{"compound": "HgBeTe2", "space_group": "I-42d", "method": "HSE06", "calculated minimum vertical gap between the valence and conduction bands [eV]": 1.83, "calculated band gap including spin-orbit coupling [eV]": 1.54}
{"compound": "SiAs4Te7", "space_group": "P-3m1", "method": "r²SCAN", "cell volume per atom [Å^3/atom]": 28.5}